DFT results

Calculations on a gold-on-palladium substitution (Au_Pd) in Pd3Pt5 (R-3m, #166) (substitution level 1/12) with HISS yield an electronic DOS in a window of about ±0.4 eV centered on the Fermi energy of 1.066 states/eV per atom.